First-principles data

Formula  Symmetry  Case  Method  Surface formation energy [J m⁻²]
intermetallic TiNiRh2  P4_2/mmc, #131  (112) slab, no spin  r2SCAN  2.4